DFT results

DFT-r2SCAN run on V3WB8 (P6/mmm) finished: formation energy = -0.61 eV per atom
DFT-r2SCAN run on Pd2Au3In2 (001) surface (#12), 13.2 Å film finished: WF = 4.71 eV